Computed values

the gas-phase silylation reaction WO2Cl2 + SiH2Cl2 → WO2(SiHCl2)Cl + HCl was studied in ωB97M-V//ωB97X-D3(BJ), where its Eckart tunneling factor at the highest transition state (100 °C) equals 1.2, its Eckart tunneling factor at the highest transition state (200 °C) equals 1.1, its Eckart tunneling factor at the highest transition state (300 °C) equals 1.1 and its Eckart tunneling factor at the highest transition state (400 °C) equals 1.1.

the reaction in which gaseous NbBr5 and Al(N(CH3)2)3 swap ligands to produce gaseous Nb(N(CH3)2)Br4 and Al(N(CH3)2)2Br was studied in ωB97M-V//ωB97X-D3(BJ), where its Eckart tunneling factor at the highest transition state (100 °C) equals 1, its Eckart tunneling factor at the highest transition state (200 °C) equals 1, its Eckart tunneling factor at the highest transition state (300 °C) equals 1 and its Eckart tunneling factor at the highest transition state (400 °C) equals 1.